Computed values

When tetragonal KAcSbH [#129] is calculated with HSE06, the calculated energy band gap is 0.31 eV.